First-principles data

Task: estimate the transition-state theory on optB88-vdW//r2SCAN+rVV10 (no better than guessing on published processes) result for the initial uptake of bis(tert-butylimido)bis(dimethylamido)molybdenum after the inhibitor bis(dimethylamino)dimethylsilane (100 Pa; a full layer wherever it stays) on uncovered TiN(100) compared with amorphous SiO2 having an OH density of 4.1 nm⁻² (precursor gas at 10 Pa) (remark: r2SCAN+rVV10 missed its lab check on sticking probabilities; first steps on ideal surfaces, not a film's selectivity; one patch of a glass that a learned potential made; the slab has a lower form; this approach missed its lab check on selectivity; uptake on SiO2 is rough; uptake on TiN(100) may be too low).
Answer: log10 of the uptake rate ratio, TiN(100) versus SiO2, 350 °C 11.2